Simulation summary

At the LAK level, VCrBa2SO5 (I4mm) (remark: not the ground state) shows a maximum local spin moment of 2.817 μ_B.
At the SevenNet-0 (machine-learned potential) level, CdPb3Ga4O10 (P1) shows a ΔEf of -1.48 eV/atom.
At the DFT-r2SCAN level, Hf2N2S (P-3m1) (+2.25% uniaxial strain along [0001]) shows an energy relative to the unstrained structure of 5.226 meV per atom and a longitudinal stress in uniaxial tension (+) or compression (−) of 5.397 GPa.
According to GFN1-xTB (tight binding), ZnBe3SeTe3 (Pm) (+2% biaxial strain parallel to (100)) has a softest optical mode frequency at q = 0 (negative if unstable) of 64.80 1/cm.
According to DFT (LDA), Ba2As (I4/mmm) has a ΔEf of -0.93 eV/atom.
According to r²SCAN+D4, CsCaP (P4/nmm) (-1% biaxial strain in the (001) plane) (remark: without LO-TO splitting) has a highest optical phonon frequency at Γ of 252 1/cm.
According to DFT-PBEsol, Ga2ZnMgSr (I-4m2) (+1.5% biaxial strain parallel to (110)) has a volume of 21.9 A^3/atom.
At the DFT-PBEsol level, InNaCs2Cl6 (Fm-3m) shows a volume of 28.9 A^3/atom.
According to DFT-PBEsol, Zn2CdCaS4 (Amm2) (-1.5% strain applied along the [100] axis) has a softest optical mode frequency at q = 0 (negative if unstable) of 41.27 1/cm, a mean clamped-ion dielectric constant of 5.686 and a mean long-wavelength refractive index of 2.385.
According to DFT-PBEsol, CrAl2N3 (C2/m) has a volumetric mass density of 4.869 g/cm³, a mean distance to the closest neighbouring atom of 2.026 Å, an a of 12.62 Å, a lattice constant b of 2.888 Å, a unit cell dimension c of 2.841 Å and an interaxial angle β in the conventional cell of 103.0 degrees.
According to DFT-r2SCAN, Sr2Ca2Mg2As3P (Cm) has an electron effective mass m* of 0.35 m_0.
According to BLYP+D3(BJ), Cd3BeS4 (P-43m) (+1% biaxial strain parallel to (001)) has a static k value of 9.5.
According to PBEsol+DMFT, rhombohedral BiFeO3 (R3c) (+2% biaxial strain in the (10-10) plane, other dimensions held) has a calculated energy band gap of 3.04 eV.
At the r²SCAN+SOC level, AlPdPt2 (Fmmm) shows a ΔEf of -0.69 eV/atom.
At the PET-MAD-S 1.6 (machine-learned potential) level, Al4ScY3Ge4 (Cm) shows a speed of sound (shear waves, polycrystal) of 3.308 km/s and a Debye temperature derived from elastic moduli of 403.9 K.
At the DFT-PBEsol level, ScCd2Ge (P4/mmm) (remark: without LO-TO splitting) shows a highest optical phonon frequency at Γ of 217 1/cm.
According to DFT-r2SCAN, SnAg4Au (C2/m) has a ΔEf of -0.01 eV/atom.
According to DFT (LDA), chalcopyrite SnZnN2 (remark: without LO-TO splitting) has a highest optical phonon frequency at Γ of 645 1/cm.
According to AM05, AlSb (F-43m) (-0.75% biaxial strain in the (110) plane) has an energy relative to the unstrained structure of 1.135 meV per atom and a mean in-plane stress σ∥ (positive = tensile) of -0.840 GPa.
According to DFT-HSE06, ZnSr2Te2F2 (P-4m2) has a calculated lowest direct bandgap of 2.678 eV.
At the PBEsol+DMFT level, Heusler InCo2Fe shows a calculated energy band gap of 0.00 eV.
At the DFT-HSE06 level, FeGa (Cmcm) (remark: not the ground state) shows a ΔEf of 0.01 eV/atom.
According to DFT-r2SCAN, PdIrZr6 (I4/mmm) has a volumetric mass density of 8.561 g/cm³, a mean distance to the closest neighbouring atom of 2.930 Å, an a of 4.702 Å, a unit cell dimension c of 14.84 Å and an average of the 14 shortest interatomic distances from the Zr site of 3.220 Å.
According to r²SCANh, Ge2Sn2S3Te (Amm2) has a calculated energy band gap of 1.01 eV.
According to HSE03, Si5CGe4 (I-4m2) (+1.2% shear deformation between [110] and [001]) has an electronic density of states near the Fermi level (within about 0.2 eV) of 0.019 states/eV per atom, an energy relative to the unstrained structure of 0.697 meV per atom and a shear stress of 0.988 GPa.
At the PET-OMAD-S (machine-learned potential) level, Al2Cu2Ag2ZrHf (P-4m2) shows a softest optical mode frequency at q = 0 (negative if unstable) of 27.62 1/cm.
At the optPBE-vdW level, Al2IBr (C2/m) shows a hole effective mass (harmonic mean over directions) of 0.293 m_0.
According to DFT (LDA), Zn4CuPd (C2/m) has an electronic density of states near the Fermi level (within about 0.2 eV) of 0.278 states/eV per atom.
At the DFT-HSE06 level, Sn2YMg (P4/mmm) (+1.5% shear deformation between [001] and [110]) shows a calculated energy band gap of 0.00 eV.
At the evGW0@PBEsol level, TaAuF6 (P4_2/mcm) shows a calculated lowest direct bandgap of 4.910 eV.
According to DFT-r2SCAN, LuNaPo2 (R-3m) (+0.8% strain applied along the [11-20] axis) has a static k value of 15.6.
At the DFT-HSE06 level, TaZr2SiC4 (P3m1) (+1.5% biaxial strain parallel to (11-20)) shows an electronic density of states near the Fermi level (within about 0.2 eV) of 0.368 states/eV per atom, an energy relative to the unstrained structure of 5.862 meV per atom and a mean in-plane stress σ∥ (positive = tensile) of 4.510 GPa.